* Pd (Fm-3m), -0.8% uniaxial strain along [111]: rSCAN bulk resistivity × MFP, basal plane 4.560 10⁻¹⁶ Ω m², ρλ along the c-axis 4.170 10⁻¹⁶ Ω m², energy difference ΔE with respect to the unstrained lattice 0.508 meV atom⁻¹, uniaxial stress (tension positive) -1.419 GPa
* NbCu2Ag (P4/mmm): DFT (r2SCAN) bulk resistivity × MFP, basal plane 7.122 10⁻¹⁶ Ω m², ρλ along the c-axis 13.89 10⁻¹⁶ Ω m²
* Nb2CuAl (I4/mmm, tetragonal): DFT (r2SCAN) bulk resistivity × MFP, basal plane 8.288 10⁻¹⁶ Ω m², ρλ along the c-axis 27.42 10⁻¹⁶ Ω m²
* LaCu (P63/mmc, hexagonal): DFT (PBEsol) bulk resistivity × MFP, basal plane 12.46 10⁻¹⁶ Ω m², ρλ along the c-axis 8.013 10⁻¹⁶ Ω m²
* Pd3Cu2In (P-6m2, hexagonal): DFT (PBEsol) bulk resistivity × MFP, basal plane 6.818 10⁻¹⁶ Ω m², ρλ along the c-axis 17.83 10⁻¹⁶ Ω m², VRH Poisson's ratio 0.371, polycrystalline longitudinal sound velocity 4.389 km/s, transverse sound velocity vt of the polycrystalline aggregate 1.986 km/s, ΘD (elastic) 271.8 K
* TaInS2 (P-6m2, hexagonal), ε = +2.4% along [0001], all other strain components zero: DFT (r2SCAN) bulk resistivity × MFP, basal plane 17.07 10⁻¹⁶ Ω m², ρλ along the c-axis 34.06 10⁻¹⁶ Ω m², uniaxial stress (tension positive) 2.664 GPa
* SnCu (R-3m, rhombohedral): DFT (PBEsol) bulk resistivity × MFP, basal plane 6.611 10⁻¹⁶ Ω m², ρλ along the c-axis 10.57 10⁻¹⁶ Ω m², E − E(P63/mmc) 182.1 meV atom⁻¹
* CaAg2Sn (P4/mmm): DFT (PBEsol) bulk resistivity × MFP, basal plane 13.59 10⁻¹⁶ Ω m², ρλ along the c-axis 6.814 10⁻¹⁶ Ω m², VRH Poisson's ratio 0.320, polycrystalline longitudinal sound velocity 3.689 km/s, transverse sound velocity vt of the polycrystalline aggregate 1.898 km/s, ΘD (elastic) 228.0 K
* Ta2P3 (P-6m2, hexagonal): DFT (PBEsol) bulk resistivity × MFP, basal plane 19.37 10⁻¹⁶ Ω m², VRH Poisson's ratio 0.274, polycrystalline longitudinal sound velocity 5.480 km/s, transverse sound velocity vt of the polycrystalline aggregate 3.059 km/s, ΘD (elastic) 399.1 K
* La2CuNiSb2 (P-6m2, hexagonal): DFT (PBEsol) bulk resistivity × MFP, basal plane 15.72 10⁻¹⁶ Ω m², ρλ along the c-axis 37.64 10⁻¹⁶ Ω m², VRH Poisson's ratio 0.306, polycrystalline longitudinal sound velocity 4.236 km/s, transverse sound velocity vt of the polycrystalline aggregate 2.239 km/s, ΘD (elastic) 260.3 K
* TiZn2Ga (P4/mmm, tetragonal), cell parameters taken from VZn2Ga: DFT (PBEsol) bulk resistivity × MFP, basal plane 12.64 10⁻¹⁶ Ω m², ρλ along the c-axis 17.01 10⁻¹⁶ Ω m²
* Hf2GaC (R3m, rhombohedral): DFT (r2SCAN) bulk resistivity × MFP, basal plane 14.47 10⁻¹⁶ Ω m², ρλ along the c-axis 110.7 10⁻¹⁶ Ω m², E − E(P63/mmc) 37.21 meV atom⁻¹
* V2Ta (P-3m1, trigonal), cell parameters taken from V2W: DFT (r2SCAN) bulk resistivity × MFP, basal plane 5.282 10⁻¹⁶ Ω m², ρλ along the c-axis 4.397 10⁻¹⁶ Ω m²
* L1₁-ordered PtCu: DFT (PBEsol) bulk resistivity × MFP, basal plane 6.752 10⁻¹⁶ Ω m², ρλ along the c-axis 14.90 10⁻¹⁶ Ω m²
* V3Sn (P4/mmm, tetragonal): DFT (PBEsol) bulk resistivity × MFP, basal plane 13.07 10⁻¹⁶ Ω m², ρλ along the c-axis 15.05 10⁻¹⁶ Ω m²
* Sr2OsGa (R3m): DFT (PBEsol) bulk resistivity × MFP, basal plane 20.31 10⁻¹⁶ Ω m², ρλ along the c-axis 19.02 10⁻¹⁶ Ω m², VRH Poisson's ratio 0.334
* VNb3 (P4/mmm, tetragonal): DFT (r2SCAN) bulk resistivity × MFP, basal plane 4.195 10⁻¹⁶ Ω m², ρλ along the c-axis 3.974 10⁻¹⁶ Ω m²
* Mg2AuCu (P4/mmm), on the lattice of Mg2AuAg: DFT (r2SCAN) bulk resistivity × MFP, basal plane 9.485 10⁻¹⁶ Ω m², ρλ along the c-axis 9.452 10⁻¹⁶ Ω m²
* Zr2InC (R3m, rhombohedral), cell parameters taken from Nb2InC: DFT (r2SCAN) bulk resistivity × MFP, basal plane 14.74 10⁻¹⁶ Ω m², ρλ along the c-axis 123.9 10⁻¹⁶ Ω m²
* RhPdZnAl (P4mm, tetragonal), cell parameters taken from RhPdZnGa: DFT (PBEsol) bulk resistivity × MFP, basal plane 11.70 10⁻¹⁶ Ω m², ρλ along the c-axis 21.83 10⁻¹⁶ Ω m²
* Zr2PdGe (P4/mmm): DFT (PBEsol) bulk resistivity × MFP, basal plane 8.108 10⁻¹⁶ Ω m², ρλ along the c-axis 15.92 10⁻¹⁶ Ω m²
* LaScCu2 (P4/mmm, tetragonal), cell parameters taken from LaScZn2: WC bulk resistivity × MFP, basal plane 9.880 10⁻¹⁶ Ω m², ρλ along the c-axis 15.21 10⁻¹⁶ Ω m²
* MgY2Rh (P4/mmm, tetragonal): DFT (PBEsol) bulk resistivity × MFP, basal plane 11.82 10⁻¹⁶ Ω m², ρλ along the c-axis 14.91 10⁻¹⁶ Ω m², VRH Poisson's ratio 0.333, polycrystalline longitudinal sound velocity 3.961 km/s, transverse sound velocity vt of the polycrystalline aggregate 1.981 km/s, ΘD (elastic) 231.7 K
* AgIn (I41/amd, tetragonal): DFT (PBEsol) bulk resistivity × MFP, basal plane 8.710 10⁻¹⁶ Ω m², ρλ along the c-axis 8.750 10⁻¹⁶ Ω m²